Crystal  System  Functional  Remark  Result
(0001) face of beta-Si3N4 bearing 6.0 fluorine atoms and 6.0 NH groups per square nanometer  etch step (*N)2SiF2 + H2O(g) → (*N)SiF2(OH) + *NH (H2O breaking the Si-N back bond; once the site has reacted with 1 HF; the site also has a dative bond to *NH2), periodic slab with a lateral area of 1.50 nm²  RPBE//r²SCAN+rVV10  r2SCAN+rVV10 missed its lab check on barriers; a higher saddle may lie on the way; a lower path may exist; other bonds change too  back-reaction barrier 2.31 eV
a Si dangling bond (backed by three Si) near the interface of HfO2 on Si(001)  0.7 Å into the Si from interface 2, the lower (001) face of Si against HfO2, total charge 0, reaction: Si-H → H in one of that atom's back bonds  DFT-r2SCAN  one path at one site in one model; the end is hardly a minimum; the products have a lower arrangement; the same calculation in HSE06 missed its lab check  back-reaction barrier, Eb,rev 0.03 eV; ΔE_rxn 1.21 eV
amorphous SiO2 with 4.1 OH groups per square nanometer  reaction O-H* + SiMe3(NMe2) → O-SiMe3* + HNMe2 (first ligand exchange), 1.45 nm² slab cell  HSE06-D3(BJ)//r²SCAN+rVV10  r2SCAN+rVV10 missed its lab check on barriers; a barrierless path may exist; a higher saddle may lie on the way; one patch of a glass that a learned potential made; the saddle covers only a later part of the step; the saddle covers only part of the step  energy barrier of the reverse surface reaction, from adsorbed products 0.92 eV
SiO2/Si0.5Ge0.5(001) strained to Si  Si dangling bond (backed by two Si and one Ge, a model of the Pb1 centre) near the interface, 1.0 Å into the Si0.5Ge0.5 from interface 1, total charge -1, reaction: Si-H + H in a bond of the channel → bare Si + H2  HISS  one path at one site in one model; the bonds that change differ from those named; the products have a lower arrangement; the same calculation in HSE06 missed its lab check  back-reaction barrier, Eb,rev 1.26 eV; ΔE_rxn 0.19 eV
bare monoclinic HfO2(-111)  reaction Hf(NEtMe)4 → Hf(NEtMe)3* + NEtMe* (dissociative adsorption), 1.31 nm² slab cell  rev-vdW-DF2//r²SCAN+rVV10  r2SCAN+rVV10 missed its lab check on barriers; a higher saddle may lie on the way; a lower path may exist; crowded by its periodic images; the saddle covers only a later part of the step; the saddle covers only part of the step  reverse barrier height Eb,rev 0.51 eV
Si0.5Ge0.5(100)-(2×1), with one H on each dimer atom  etch step H2O2(g) → H2O (near the surface, with no covalent bond to it) + O (on the site's neighbour Ge and a further Ge), with the surface's Ge-Ge parted (the first reaction of H2O2 near the Si-Ge back bond of (*Ge)(*GeH)(*Si)SiH), near the site: one Ge that starts bonded to Si at 2.40, Ge at 2.43, Ge at 2.45 and Ge at 2.45 Å, 1.22 nm² cell  HSE06-D3(BJ)//r²SCAN+rVV10  r2SCAN+rVV10 missed its lab check on barriers; a structure isn't fully relaxed; another bond may react more easily; its electronic state is in doubt; one random arrangement of the alloy  back-reaction barrier 1.99 eV
fluorinated anatase TiO2(101), with 5.2 terminal F and 5.2 bridging F per nm²  etch step *TiF2 + *O + HF(g) + H2O(g) → *TiF2-F + *O-H + H2O(g), where F is shared with Ti (HF splitting its H-F bond over TiF2 and O, with H2O as the proton's relay), lateral cell area of 1.16 nm²  r²SCAN+rVV10  not checked against measurements; a higher saddle may lie on the way; the product is barely a minimum; the saddle covers only a later part of the step; the saddle covers only part of the step  transition-state energy relative to the adsorbed products 0.03 eV
dimerized Si(100)-(2×1) with one terminal Si-H bond per dimer atom  etch step (*Si)2(*SiH)Si• + IF5(g) → (*Si)2(*SiH)SiF + IF4(g) (the dangling bond taking F from IF5), periodic slab with a lateral area of 1.18 nm²  rev-vdW-DF2//r²SCAN+rVV10  r2SCAN+rVV10 missed its lab check on barriers; other bonds change too; semilocal DFT tends to lower or remove radicals' barriers  backward activation energy Ea,b (adsorbed products as reference) 2.86 eV; overall energy barrier (largest increase from any state to a subsequent one, including desorption) 1.31 eV